Computed values

At the r2SCAN+U+rVV10 level, NiAl2Cl8 (space group C2/c) shows a Bader partial charge averaged over Ni sites of 1.18 e, a Bader partial charge averaged over Al sites of 2.46 e and a Bader partial charge averaged over Cl sites of -0.76 e.

At the r2SCAN level, CrFePt14 (space group No. 123) shows a Bader partial charge averaged over Cr sites of 1.21 e, a Bader partial charge averaged over Fe sites of 1.06 e and a Bader partial charge averaged over Pt sites of -0.16 e.

At the r2SCAN+rVV10 level, PbTcCl6 (space group No. 12) shows a Bader partial charge averaged over Pb sites of 1.38 e, a Bader partial charge averaged over Tc sites of 1.71 e and a Bader partial charge averaged over Cl sites of -0.52 e.

At the r2SCAN level, Zr2CuSi (space group P21/m) shows a Bader partial charge averaged over Zr sites of 1.44 e, a Bader partial charge averaged over Cu sites of -1.38 e and a Bader partial charge averaged over Si sites of -1.50 e.

At the r2SCAN+rVV10 level, Fr2SnAs2 (space group No. 72) shows a Bader partial charge averaged over Fr sites of 0.74 e, a Bader partial charge averaged over Sn sites of 0.70 e and a Bader partial charge averaged over As sites of -1.09 e.

At the r2SCAN level, Tm2RuB6 (space group No. 55) shows a Bader partial charge averaged over Tm sites of 1.69 e, a Bader partial charge averaged over Ru sites of -0.03 e and a Bader partial charge averaged over B sites of -0.56 e.

According to r2SCAN, NbSiSb (space group No. 129) has a Bader partial charge averaged over Nb sites of 0.91 e, a Bader partial charge averaged over Si sites of -0.41 e and a Bader partial charge averaged over Sb sites of -0.50 e.

According to r2SCAN, Ba2AgAu7 (space group No. 115) has a Bader partial charge averaged over Ba sites of 1.42 e, a Bader partial charge averaged over Ag sites of 0.06 e and a Bader partial charge averaged over Au sites of -0.42 e.